DFT results

Compound  System  Theory  Remark  Second-moment width √M$_2$ of the full In, Ga and H ESR hyperfine envelope [mT]  Square root of the second central moment of the full EPR spectrum due to In, Ga and H hyperfine interactions without the nucleus contributing most [mT]  Spin-density participation ratio normalised to a cell of about 170 atoms
InGaZnO$_4$ quenched into the amorphous state at 270 K ps⁻¹  O vacancy (charge +1; the missing O was bonded to 2 In and 2 Zn; nearest metals Zn at 1.8 Å, In at 2.0 Å, Zn at 2.1 Å, In at 2.4 Å and Ga at 3.4 Å)  LAK on r2SCAN geometries  not checked against measurements; a learned potential made the glass; it may ionize in a larger cell; this form is never the stable one in HSE06  229.8  30.6  0.081